Simulation summary

According to LDA, Cs2SnF6 (cesium hexafluorostannate) (space group Fm-3m) has a volume per atom of 18.5 Å^3/atom.
At the r2SCAN level, NbIr2TiO8 (space group Cmmm) (pressure: 12 GPa) shows a density of states N(E) averaged over approximately EF ± 0.4 eV of 0.261 states/eV per atom.
According to PET-OMAD-S (machine-learned potential), cubic perovskite TaSrO3 has a Hill-averaged shear modulus GH of 73.83 GPa, an E_Hill of 195.9 GPa, a stiffness matrix element C11 of 395.4 GPa, a stiffness matrix element C12 of 85.13 GPa, a stiffness matrix element C44 of 42.62 GPa and an isotropic Poisson ratio (VRH) of 0.327.
At the r2SCAN level, Ti2HfPb3O9 (space group Cmmm) shows a lattice parameter a of 5.657 Å, a lattice constant b of 16.96 Å, a lattice parameter c of 4.020 Å, a theoretical density of 8.955 g/cm3, a nearest-neighbor distance averaged over all atoms of 2.099 Å and a minimum first-shell distance around Ti of 1.914 Å.
At the PBE level, Fe3CoB4 (space group Pm) (+3% uniaxial strain along [010], other dimensions held) shows a nearest-neighbor distance averaged over all atoms of 1.976 Å, a minimum first-shell distance around Co of 2.101 Å and a longest Co bond length in the first coordination shell of 2.162 Å.
At the PET-OMat-S (machine-learned potential) level, Mn2PCl (space group P3m1) (remark: not the ground state) shows a volume per atom of 15.5 Å^3/atom.
At the PBEsol level, Pt2Mo-type Ni2V (space group Immm) (+3% uniaxial strain parallel to [100]) shows a density of states N(E) averaged over approximately EF ± 0.2 eV of 0.888 states/eV per atom, an avg. Fermi velocity vF of 3.201 10⁵ m/s, an elastic strain energy of 4.924 meV/atom and a uniaxial stress (+ tensile, − compressive) of 4.146 GPa.
At the LDA level, ordered Si0.5Ge0.5 (space group Cm) (-1.5% uniaxial strain parallel to [100]) shows a lattice parameter a of 14.26 Å, a lattice constant b of 3.895 Å, a lattice parameter c of 9.329 Å, a theoretical density of 4.031 g/cm3, a nearest-neighbor distance averaged over all atoms of 2.358 Å and a minimum first-shell distance around Si of 2.332 Å.
At the PET-OMAD-S (machine-learned potential) level, ordered In0.5Ga0.5Sb (space group R-3m) shows a formation enthalpy of 0.02 eV per atom.
According to WC, Ga2CaP2 (space group P63/mmc) (remark: without LO-TO splitting) has a top zone-centre optical mode of 328 cm⁻¹.
At the Tersoff (force field) level, hexagonal-diamond germanium (+2.4% biaxial strain in (0001), no Poisson relaxation) shows an elastic strain energy of 15.04 meV/atom and a mean in-plane stress σ∥ (positive = tensile) of 4.204 GPa.
According to PBEsol, Na3Sb (sodium antimonide) (space group Pmm2) (+0.8% uniaxial strain parallel to [010]) (remark: doubtful) has a density of states N(E) averaged over approximately EF ± 0.2 eV of 0.221 states/eV per atom and an avg. Fermi velocity vF of 6.683 10⁵ m/s.